{"compound": "monoclinic AgZnAlSe3", "space_group": "No. 8", "method": "MACE-MPA-0 (machine-learned potential)", "lowest optical-branch frequency at the BZ center (negative for an imaginary mode) [cm-1]": 38.62}
{"compound": "Li2MgGeSe3S", "space_group": "P1", "method": "r²SCAN+SOC", "volume [Å3/atom]": 23.5}
{"compound": "orthorhombic KRbZnSe2", "space_group": "No. 46", "method": "HSE06", "maximum phonon frequency at Γ (simulation cell) [cm-1]": 218.3, "excess enthalpy over a mechanical mixture of Ibam K2ZnSe2 and Ibam Rb2ZnSe2 [meV/atom]": 3.610}
{"compound": "rhombohedral YWN3", "space_group": "No. 161", "system": "-3% uniaxial strain along [11-20]", "method": "PET-OMat-S+D3(BJ) (machine-learned potential)", "volume [Å3/atom]": 12.1}
{"compound": "monoclinic ordered Rb3AuI0.5Br1.5", "space_group": "No. 5", "method": "r2SCAN", "formation energy per atom [eV per atom]": -1.43}
{"compound": "Pb2S3", "space_group": "R-3m", "method": "rev-vdW-DF2", "remark": "without LO-TO splitting", "highest Γ-point phonon frequency [cm-1]": 215}
{"compound": "hexagonal Sc2S", "space_group": "No. 194", "method": "rMS-RPBEl", "formation energy per atom [eV per atom]": -1.13}
{"compound": "hexagonal Ir2Si", "space_group": "No. 189", "system": "on the lattice of Pt2Si", "method": "LDA", "density of states within about 0.2 eV of the Fermi energy [states/eV per atom]": 1.154}
{"compound": "orthorhombic Mn2InB2", "space_group": "No. 65", "method": "LAK", "density of states within about 0.4 eV of the Fermi energy [states/eV per atom]": 0.444}
{"compound": "tetragonal CaPtAu2", "space_group": "No. 123", "method": "PBEsol", "lowest optical-branch frequency at the BZ center (negative for an imaginary mode) [cm-1]": 98.23, "ρ_ab (phonon-limited, 300 K) [μΩ·cm]": 5.730, "phonon-limited resistivity along the c axis at 300 K [μΩ·cm]": 9.699, "total EPC strength λ": 0.115, "electronic mean free path at T = 300 K [nm]": 47.34}
{"compound": "Cs2KInI4", "space_group": "P2/m", "method": "PBEsol", "bulk elastic modulus [GPa]": 12}
{"compound": "orthorhombic ordered Ba0.5Sr0.5IrGe3", "space_group": "No. 38", "method": "HSE06", "isotropic aggregate V_S [km s⁻¹]": 2.418, "Debye characteristic temperature from elastic data [K]": 292.3}